DFT results

Calculations on a free-standing 1.82 nm thick (111) film of Nb (space group Im-3m) (19 atomic layers) with RPBE on rescaled r2SCAN geometries (remark: functionals differ widely on its moments) yield a largest atomic magnetic moment of 0.00 μB. With r²SCAN, we obtain for a suspended 0.46 nm diameter [0001]-oriented nanowire of trigonal Ta<sub>2</sub>N (space group No. 164) (6-atom Ta<sub>4</sub>N<sub>2</sub> repeat unit) (remark: magnetic here, unlike the bulk, perhaps spuriously; another spin state competes) a largest atomic magnetic moment of 0.10 μB, a lowest atomic magnetic moment (negative if opposed to the largest) of -0.02 μB and a net sum of the atomic magnetic moments (per 6-atom cell) of 0.19 μB.